monolayer ZrS2 on a polar monolayer of CuBiP2S6, √3×√3 on 1×1 cells, rotated by 30°, the polar layer strained to fit, the polar layer's dipole towards ZrS2, which lies on its side with the Cu; r2SCAN+rVV10 (remark: not checked against measurements); calculated band gap: 0.84 eV
molybdenum monocarbide [P-6m2, No. 187], silicon on the molybdenum site; r²SCAN (remark: not checked against measurements); solution energy (against bulk Si and bulk Mo): 4.13 eV
amorphous InGaZnO_x (In/Ga/Zn molar ratio 1/4/1), In atom (bonded to 5 O at 2.11 to 2.22 Å), quenched structure 7, no defects; r2SCAN with semicore states (remark: such values missed their lab check, which had only other elements; a learned potential made the glass); quadrupole coupling C_Q of ¹¹⁵In: 299 MHz
Zn_6 on H-terminated Si(100)-(2×1), one H per dimer atom, most stable 3D or vertical isomer; r2SCAN+rVV10; shortest Zn-Zn distance within the cluster: 2.45 Å; shortest distance to a surface H atom: 2.33 Å; net Bader charge on the cluster: 0.42 e; net Hirshfeld spin moment on the cluster: 0.0 μB; adhesion energy against the free cluster frozen in this shape (positive if bound): 2.09 eV
reaction Ir(CH2CHCHCH2)(Cp)* → Ir(CH2CHCCH2)(Cp)* + H* on Ir(211); harmonic transition-state theory on RPBE//rev-vdW-DF2 (remark: the barrier may be too low, as DFT didn't follow the whole path; DFT didn't follow the whole path); log10 of the backward rate constant in s⁻¹ (300 °C, per site at unit coverages): -0.7
interstitial O near the interface of HfSiO4 on Si(001), 0.5 Å into the Si from interface 2, the lower (001) face of Si against HfSiO4, bonded to 3 Si at charge +2, bonded to 2 Si at charge -2; r²SCAN (remark: one site in one model; a metastable level in HSE06; its rebonding leaves an atom further out short of a bond; the same calculation in HSE06 missed its lab check); transition level above valence band of Si (-1/-2): 0.76 eV
3R-moly disulfide [R3m, No. 160], beryllium on the molybdenum site; r2SCAN+rVV10 with HSE06 band edges (remark: a further charge may be stable); highest stable charge: 0.00 e
second intermediate in the aqueous cleavage of the Si-O bond of Si(NH2)3-OSiH3 (a cluster model of silicon oxynitride) by H2PO4⁻, 3 further explicit waters, etchant at 1 mol/L, associative path; at this point: adduct; B3LYP-D4/C-PCM; Si-O distance (bond to the leaving group): 1.651 Å
zinc-blende GaSb [F-43m], Sr on Ga's site; HSE06; distance from the Sr atom to its nearest neighbour, Sb (charge +1): 3.09 Å; displacement of the Sr atom from the lattice site (charge +1): 1.39 Å; distance from the Sr atom to its nearest neighbour, Sb (charge 0): 3.07 Å; displacement of the Sr atom from the lattice site (charge 0): 1.31 Å
aqueous Si–H hydrolysis on silicon with H3PO4 as promoter (cluster model: Si(SiH3)F2-H), 1 M etchant, 3 more waters treated explicitly, associative channel; PBE0-D3(BJ)/SMD//B3LYP-D4 (remark: this method missed its lab check; the change with temperature is unreliable); log10 of the Eyring rate per bond in s⁻¹ (80 °C, 1 mol/L of etchant): 2.8; log10 of the Eyring rate per bond in s⁻¹ (160 °C, 1 mol/L of etchant): 2.9
freestanding (010)-oriented HfO2 thin film 4 cation layers thick, cut from the ferroelectric orthorhombic Pca2_1 phase, P ∥ c, 2 × (O → 2 F) per face, 26 Å² cell; LDA on r2SCAN+rVV10 geometries (remark: not checked against measurements; the bare film is only metastable; it may have no barrier to the lower form; only metastable); energy change from the bare film (per O replaced by 2 F, taking up HF and giving off H2O, negative if favorable): -2.560 eV
(101) surface of α-cristobalite SiO2 with 4.9 Q³ silanols/nm², band of the Hf-O stretch of OH bonded to Hf and Zr (one mode per cell) at the reacting site after the step Zr-O-H* + HfCl4 → Zr-O-HfCl3* + HCl (earlier: ZrCl4 binds at O-H and loses Cl as HCl, then H2O replaces the grafted group's Cl with OH, releasing HCl (three times)), 1.6 nm² surface cell; r2SCAN+rVV10 (remark: the product may have lower forms); mean length of the stretching bonds: 2.169 Å; Cartesian force constant between the bond's two atoms (along the bond): 5.6 eV/Å²